First-principles data

At the PBE level, W4NbC5 in I4/mmm shows a density of 13.84 g/cm³, a mean distance to the nearest neighbour of 2.172 Å, a lattice constant a of 3.111 Å, a lattice constant c of 22.04 Å and a mean distance from the W site to its 6 nearest neighbours of 2.200 Å. According to PBE, hexagonal titanium orthosilicate in P-6m2 has a density of 1.853 g/cm³, a mean distance to the nearest neighbour of 1.674 Å, a lattice constant a of 5.629 Å, a lattice constant c of 9.142 Å and a mean distance from the Ti site to its 4 nearest neighbours of 1.812 Å. According to PBEsol, cubic perovskite cesium tin fluoride has a density of 4.903 g/cm³, a mean distance to the nearest neighbour of 2.550 Å, a lattice constant a of 4.710 Å and a mean distance from the F site to its 2 nearest neighbours of 2.355 Å. At the PBE level, Ni3Cu in I4/mmm shows a density of 8.941 g/cm³, a mean distance to the nearest neighbour of 2.504 Å, a lattice constant a of 3.548 Å, a lattice constant c of 7.070 Å and a shortest distance from Ni to another atom of 2.504 Å. At the PBE level, ZrVSi2 in Cmmm shows a density of 5.324 g/cm³, a mean distance to the nearest neighbour of 2.557 Å, a lattice constant a of 3.660 Å, a lattice constant b of 4.509 Å, a lattice constant c of 7.498 Å and a mean distance from the Zr site to its 12 nearest neighbours of 2.904 Å. At the PBEsol level, AgBiS2 in P4/mmm shows a density of 7.380 g/cm³, a mean distance to the nearest neighbour of 2.737 Å, a lattice constant a of 3.957 Å, a lattice constant c of 5.474 Å and a shortest distance from Bi to another atom of 2.737 Å. In experiments on AgBiS2 (phase not stated), the density is 7.02 g/cm³ (300 K, X-ray density). At the r2SCAN level, PdGe2 in Cmce shows a density of 8.016 g/cm³, a mean distance to the nearest neighbour of 2.581 Å, a lattice constant a of 11.62 Å, a lattice constant b of 5.999 Å, a lattice constant c of 5.984 Å and a mean distance from the Pd site to its 9 nearest neighbours of 2.649 Å. At the PBEsol level, rock-salt sodium hydride (-1.5% biaxial strain in the (001) plane) shows a density of 1.479 g/cm³, a mean distance to the nearest neighbour of 2.361 Å, a shortest distance from Na to its first shell of neighbours of 2.361 Å, a longest distance from Na to its first shell of neighbours of 2.416 Å and a strain normal to the (001) plane of 0.790 %. As measured, unstrained NaH (rock-salt, Fm-3m) has a density of 1.4 g/cm³.